Formula & Symmetry & Case & Theory & Result \\
\hline
In2GaN3 & Cmc21 & - & PET-OMat-S+D3(BJ) (machine-learned potential) & volume 14 Å3/atom \\
Sc$_5$GaN$_6$ & Amm2, no. 38 & - & r2SCAN meta-GGA & volume 13 Å3/atom \\
MoW$_2$O$_9$ & Cmmm, no. 65 & - & PET-OMat-S (machine-learned potential) & bulk elastic modulus 164 GPa \\
Al$_2$Au$_2$Th & P4/nmm, no. 129 & biaxially strained by +1.5% in the (110) plane & optB86b-vdW & density of states within about 0.2 eV of the Fermi energy 0.418 states/eV per atom; strain energy E$_s$ 5.332 meV atom⁻¹; mean biaxial stress (tension positive) 2.766 GPa \\